Calculated properties

| crystal | space group | case | functional | remark | result |
|---|---|---|---|---|---|
| a-InZnO (In:Zn = 2:1) | - | O atom (bonded to 3 In and 1 Zn; 3.81 Å from the defect) at an O vacancy holding two H (charge 0; as two H on metals; the missing O was bonded to 4 In; nearest metals In at 1.7 Å, In at 2.4 Å, In at 2.4 Å, In at 2.8 Å and Zn at 3.7 Å) | r²SCAN | not checked against measurements; a learned potential made the glass; includes a lasting rearrangement of the glass; with the core hole its sign may differ | initial-state O 1s binding-energy shift (relative to its element's mean in the defect-free film) -0.13 eV; initial-state O 1s binding-energy shift (relative to the same atom without the defect) 0.12 eV |
| heavily doped InAs (F-43m) with 3.12% substitution of As by Sn ([Sn] = 5.6×10²⁰ cm⁻³) | - | neutral dopants in a periodic supercell, lattice constants fixed at the undoped r2SCAN+rVV10 values, without SOC | TASK on r2SCAN geometries | not checked against measurements | Fermi level below the valence band edge 0.146 eV; Fermi level below the conduction band edge 0.676 eV |
| amorphous Ga-Zn oxide (Ga:Zn = 1:2) | - | Ga atom (bonded to 4 O; 3.81 Å from the defect) at an O vacancy holding one H (charge -1; as H on metal; the missing O was bonded to 1 Ga and 3 Zn; nearest metals Zn at 1.8 Å, Zn at 1.9 Å, Ga at 2.3 Å, Zn at 2.4 Å and Zn at 3.3 Å) | r²SCAN | such values missed their lab check; a learned potential made the glass; metals trap two of the electrons, and in HSE06 such forms are almost never as stable as charge +1; includes a lasting rearrangement of the glass; the sign means little, as η is near 1 | quadrupole coupling C_Q of ⁷¹Ga -11.0 MHz; field-gradient asymmetry η 0.90 |
| clean C54-TiSi2(001) | - | surface Si atom (bonded to 2 Si and 4 Ti, and to Si of the adsorbate; 0.1 Å above the adsorbate-free surface's top heavy atom; one of 2 alike) beside reacted SiH3Cl (split into SiH3 (on Si and Ti) and Cl (on Ti)), adsorbed at a surface density of 0.64 × 10¹⁴ per cm² | r2SCAN ΔSCF on r2SCAN+rVV10 geometries | its lab check passed, but had no case like this; the thin slab distorts; the surface is metastable, as it has a lower form; other products may be lower | core-level Si 2p3/2 binding energy (from the Fermi level, calibrated to one measured line) 99.16 eV; core-level Si 2p3/2 binding-energy shift (relative to the substrate's own line) 0.18 eV; initial-state part of the Si 2p3/2 shift (relative to the substrate's own line) 0.24 eV; final-state (screening) part of the Si 2p3/2 shift (relative to the substrate's own line) -0.06 eV |
| wz-AlN:Be,Ge with 12.5% Be and 12.5% Ge as percentages of all cation sites | - | fully relaxed, one Al36Be6Ge6N48 SQS, uniform switching through the layered hexagonal (P6_3/mmc) structure | GGA-PBEsol | not checked against measurements | switching barrier 257.5 meV per formula unit; energy of the reversed state relative to the start, with the dopants left in place -0.3 meV per formula unit; spontaneous polarization (half the charge switched along c) 137.8 μC/cm² |
| tetragonal (P42/nmc) Hf0.75Zr0.25O2 with Ge on 6.25% of the cation sites | - | stress-free, one quasi-random Hf23Zr7Ge2O64 cell | GGA-PBEsol | not checked against measurements | shortest edge of the pseudocubic cell 5.044 Å; middle edge of the pseudocubic cell 5.049 Å; longest edge of the pseudocubic cell 5.187 Å |
| h-boron nitride | #194 | boron–hydrogen defect pair (B_N–H_i), at the measured lattice, charge 0, spin 1/2, about Cs symmetry, nucleus: N with 3 B at 1.45 Å, 3.26 Å from the atom with the most spin, mean of 2 alike | DD-PBE0 on HSE06 geometries | - | isotropic ¹⁴N hyperfine coupling a 2.21 MHz; axial ¹⁴N hyperfine coupling b (A∥ = a + 2b) 0.83 MHz; quadrupole coupling eQVzz/h of ¹⁴N -0.11 MHz; net spin on the atom (in its Voronoi cell) 0.015 electrons |
| gaseous Hf(NEt2) | - | name: (diethylamido)hafnium | binary-encounter-Bethe (BEB) theory on G0W0 levels//ωB97X-D3(BJ) | not checked against measurements | electron-impact ionization rate coefficient (Maxwellian electrons, kT = 2 eV) 3.8e-15 m³/s; electron-impact ionization rate coefficient (Maxwellian electrons, kT = 3 eV) 1.5e-14 m³/s; electron-impact ionization rate coefficient (Maxwellian electrons, kT = 5 eV) 5.8e-14 m³/s; electron-impact ionization rate coefficient (Maxwellian electrons, kT = 10 eV) 2e-13 m³/s |
| a-In–Ga–Zn–O with cation ratio In:Ga:Zn = 3:1:2 | - | O atom (neighbours Zn at 1.95 Å (which has 4 O), In at 2.06 Å (6 O), In at 2.08 Å (5 O)), sample 7, generated by quenching, no defect introduced, smeared by 1 eV, energy axis anchored to the peak position measured for ZnO | LAK with a full core hole on r2SCAN geometries | such values missed their lab check; a learned potential made the glass | onset of the O K-edge absorption (where the cross-section reaches 0.25 Mb) 531.21 eV; centroid of the O K-edge absorption (over 528 to 548 eV) 538.47 eV; peak energy of the O K-edge absorption (1st of 4 peaks) 533.2 eV; peak energy of the O K-edge absorption (2nd of 4 peaks) 537.9 eV; peak energy of the O K-edge absorption (3rd of 4 peaks) 540.6 eV; peak energy of the O K-edge absorption (4th of 4 peaks) 544.0 eV |
| amorphous In-Zn oxide (In:Zn = 1:5) | - | O atom (bonded to 1 In and 3 Zn; 2.91 Å from the defect) at interstitial H (charge -1; as a hydroxyl; nearest metals Zn at 2.4 Å, Zn at 2.5 Å, Zn at 2.7 Å, Zn at 2.8 Å and Zn at 2.8 Å) | LAK on r2SCAN geometries | such values missed their lab check; a learned potential made the glass; it may ionize in a larger cell; metals trap two of the electrons, and in HSE06 such forms are almost never as stable as charge +1 | quadrupole coupling C_Q of ¹⁷O -2.20 MHz |
| germanium | - | carbon–nitrogen defect pair (C_Ge–N_Ge), approximately trigonal (C_3v) centre, charge q = 0, spin state S = 1/2, lattice constants from experiment | PBEsol on HSE06 geometries | - | net spin on all the C atoms 0.32 electrons; net spin on all the Ge atoms 0.66 electrons; net spin on all the N atoms 0.01 electrons |
| uncovered (110) surface of SnO2 with the rutile structure | - | ordered monolayer of the carboxylic acid C7H5F9O2 (R-COOH → RCOO* + H*, R = 1H,1H,2H,2H-perfluorohexyl, H* on a surface anion), molecular coverage 1.86 nm⁻², 2 per periodic cell | r2SCAN+rVV10 on rev-vdW-DF2 geometries | this kind of calculation missed its lab check; sensitive to the slab's thickness; such changes were mostly too negative | change in work function on coating (the step in the vacuum level, with no band bending) -1.59 eV |
| a-SiOₓ (x = 1.75, Si40O70 model) | - | reaction Si-Si + H2 → Si-H + H-Si of one molecule with one Si-Si bond, at one 2.37 Å Si–Si bond chosen for both a low-energy transition state and a low-energy product, with the attacked Si bonded to 3 O and 1 Si and the leaving Si bonded to 3 O and 1 Si at 107°, 110° and 112° to the bond | rev-vdW-DF2 on r2SCAN+rVV10 geometries | not checked against measurements; the glass is a bond-switching model | energy of the molecule beside the bond before it reacts (relative to the free gas and the empty glass) -0.11 eV |
| Pca2_1 HfO2(111) ferroelectric capacitor with V(111) electrodes under short-circuit boundary conditions | - | 6 cation planes thick, bcc V strained to fit the film, abrupt single-domain model, polarization counted from cubic fluorite, at the interface that the polarization points away from | r2SCAN+rVV10 | not checked against measurements; an electrode reconstructed | distance from the film's outermost cations to the electrode's first plane 2.38 Å; buckling of the electrode's first plane 0.30 Å; Bader charge of the nearer half of the electrode 3.15 e/nm²; mean Bader charge of the film's outermost O -1.35 e; greatest height of the film's O beyond its outermost cations 1.28 Å |
| non-crystalline Ga2O3 | - | O atom (bonded to 2 Ga; 3.75 Å from the defect) at interstitial H (charge -1; as a hydroxyl; nearest metals Ga at 2.4 Å, Ga at 2.5 Å, Ga at 2.7 Å, Ga at 2.7 Å and Ga at 2.8 Å) | HSE06 on r2SCAN geometries | such values missed their lab check; a learned potential made the glass; metals trap two of the electrons | quadrupole coupling C_Q of ¹⁷O -5.96 MHz |
| silicon carbodiimide nitride | #41 | molybdenum substitutional on silicon (Mo_Si) | HSE | - | highest stable charge 2 e |